Calculated properties

According to PBEsol, ordered SrZr0.5Ti0.5O3 (Pmm2, #25) (at 6 GPa) has an electron band mass of 1.39 m₀.